First-principles data

1. gas-phase reaction BH2OH → BHOH + H: a collision-limit estimate on CCSD(T)//PBE0-D3(BJ) with Lindemann falloff (remark: not checked against measurements) lg(k_upper / s⁻¹) at 300 °C, 100 Pa of N2 -25.8
2. surface reaction *HCl → *Cl + *H on the Ru(0001) surface already carrying 7.9 chlorine atoms per nm², 1.02 nm² cell: rev-vdW-DF2 breaking Cl-H bond distance at the TS 1.47 Å, magnitude of the TS imaginary frequency with the slab atoms held fixed 420 cm⁻¹, net atomic Bader charges summed over the adsorbate in the transition state -0.11 e, change in forward activation energy on including zero-point energy -0.10 eV
3. OH-terminated α-quartz SiO2(0001) (geminal silanols, 9.7 OH/nm²), etch step (*O)Si(OH)3 + H2O(g) → *OH + Si(OH)4(g) (H2O breaking the last Si-O back bond; once the site has reacted with 1 H2O), 1.44 nm² cell: RPBE//r2SCAN+rVV10 (remark: r2SCAN+rVV10 missed its lab check on barriers; a higher saddle may lie on the way) E_act (adsorbed reactants → TS) 1.56 eV, ΔE‡ measured from the separated reactants 1.27 eV, reverse barrier height measured from the adsorbed product state 1.53 eV
4. Ba-alloyed SrTiO3 perovskite with 1 Ba on the Sr sublattice per 4 formula units, (001) film clamped to the lattice of SrVO3, space group Cmm2, pseudocubic axes a ≤ b: LDA (remark: not checked against measurements; for one orientation of the dopants; the cell is polar, so this may be a frozen ferroelectric's response; omits the quantum motion that keeps real SrTiO3 non-polar; includes local shifts around the defects) ionic polarisation (point-charge model, formal valences) 20.5 μC/cm²
5. Cu2O(100) with 5.6 bridging OH/nm² (model of native copper oxide), reaction C3H9OSi* + H2O → C3H10OSi + OH* at a full inhibitor layer of (dimethylamino)trimethylsilane (bound by SiMe3(NMe2) + H* → SiC3H9* + C2H7N; 2.8 per nm²), 1.43 nm² cell, gas at 10 Pa: transition-state theory on r2SCAN+rVV10 (remark: this method missed its lab check on layers' densities and losses; no saddle was found) log10 of the reaction probability at 250 °C -6.6
6. the gas-phase dissociative electron attachment e⁻ + WF2(OH) → WF(OH)⁻ + F: ωB97M-V//ωB97X-D3(BJ) (remark: not checked against measurements; a ground state's spin is unsure) thermochemical onset at 0 K 4.48 eV
7. β-Ga2O3 (C2/m), Al replacing Ga neighboring an O self-interstitial, charge -1, spin 1/2, on the Ga site with 6 O at a mean 2.00 Å, about C1 symmetry, nucleus: O with 1 Al at 1.81 Å and 2 Ga at 1.88 to 1.93 Å, 2.12 Å from the atom with the most spin: r2SCAN on HSE06 geometries (remark: this charge is never the stable one) quadrupolar coupling constant χ of oxygen-17 2.66 MHz, spin density integrated over the atom's Voronoi cell 0.185 electrons
8. 4H-SiC, Er replacing C, on the 2a site with 4 Si neighbours at a mean 1.89 Å: HSE06 (remark: a further charge may be stable; not checked against measurements) lowest value of q among the stable charge states -1 e
9. a-HfO2 with an OH site density of 6.7 sites/nm², reaction O-H* + Ru(tmm)(CO)3 → O-Ru(CO)3(tmm·H)* (Ru(tmm)(CO)3 = tricarbonyl(trimethylenemethane)ruthenium) at a full inhibitor layer of trimethoxy(propyl)silane (bound by Si(nPr)(OMe)3 + H* → SiC5H13O2* + CH4O; 2.5 per nm²), less one molecule per cell,, 1.19 nm² cell: r2SCAN+rVV10 (remark: not checked against measurements; one patch of a glass that a learned potential made; other bonds change too) ΔE_rxn (separated reactants → adsorbed products) -0.90 eV
10. amorphous In-Ga-Zn-O (In:Ga:Zn = 5:1:6), Zn atom (bonded to 5 O; 2.44 Å from the defect) at interstitial H (charge +1; as a hydroxyl; nearest metals Zn at 2.2 Å, Zn at 2.3 Å, Zn at 2.4 Å, In at 2.8 Å and In at 2.9 Å): r2SCAN (remark: not checked against measurements; a learned potential made the glass; without the cell's charged background, about 0.2 eV higher per unit of positive charge; with the core hole its sign may differ) initial-state ΔBE(Zn 1s) vs. the Zn mean in the defect-free film -0.10 eV, Zn 1s BE shift (initial state only, same atom, defective minus pristine) 0.21 eV
11. SiHOC(CF3)(CHC(CF3)(O)) adsorbate on Ir(111): rev-vdW-DF2 d_min(O–Ir), adsorbate O to surface Ir 2.00 Å, d_min(C–Ir), adsorbate C to surface Ir 2.13 Å, d_min(Si–Ir), adsorbate Si to surface Ir 2.35 Å, longest intra-adsorbate O-C bond length 1.42 Å, r_max(C–C), adsorbate-internal bonds 1.56 Å, d(O–Si) in the adsorbate 1.68 Å
12. amorphous oxide of In and Zn in the atomic ratio 1:1, In atom (neighbours O at 2.10, 2.16, 2.17, 2.18, 2.28 and 2.32 Å; nearest metal Zn at 3.10 Å; 3.83 Å from the defect) at interstitial H (charge +1; as a hydroxyl; nearest metals In at 2.5 Å, In at 2.6 Å, In at 2.9 Å, In at 3.2 Å and Zn at 3.2 Å): LAK ΔSCF on r2SCAN geometries (remark: not checked against measurements; a learned potential made the glass; includes a lasting rearrangement of the glass; without the cell's charged background, about 0.2 eV higher per unit of positive charge) In 3d XPS binding energy shift vs. the mean over In atoms in the defect-free film 0.16 eV
13. gaseous Se(NCO)2⁺, doublet, cation of: bis(isocyanato)selenium: ωB97X-D3(BJ) zero-point energy correction 0.746 eV, smallest harmonic wavenumber 67 cm⁻¹, highest harmonic frequency 2382 cm⁻¹
14. reaction MgO(g) + e⁻ → Mg⁺(g) + O⁻(g) + e⁻: CCSD(T)//ωB97X-D3(BJ) (remark: not checked against measurements) thermochemical onset at 0 K 8.43 eV
15. diamond-cubic Ge (Fd-3m), Mg on Ge's site: r2SCAN number of singly occupied orbitals in the 0 charge state 0.0, number of singly occupied orbitals in the -1 charge state 1, number of singly occupied orbitals in the -2 charge state 0.0, m_loc(Mg), q = -1, PAW-sphere projection 0.02 Bohr magnetons
16. polar orthorhombic (Pca21) HfO2 with Ca on 3.12% of the cation sites and compensating vacancies on 1.56% of the O sites, (111) film at +2% biaxial strain, one quasi-random Hf31CaO63 cell: PBEsol (remark: not checked against measurements) calculated E_g (counting any defect levels) 3.66 eV